Simulation summary

Task: estimate the PBEsol on rescaled r²SCAN geometries result for an unsupported (111) film with a thickness of 0.64 nm, made of TaN (Fm-3m) (5 atomic planes, top and bottom surfaces terminated by tantalum).
Answer: density of states at the Fermi level 0.420 states/(eV atom)

Q: What does r²SCAN give for a freestanding [2-1-10]-oriented nanowire, 0.58 nm in diameter, of Pt2Al3 (P-3m1) (Al4Pt3 per period, 7 atoms in total) (remark: magnetic here, unlike the bulk, perhaps spuriously; functionals differ widely on its moments; another spin state competes)?
A: The density of states at the Fermi level is 0.493 states/(eV atom).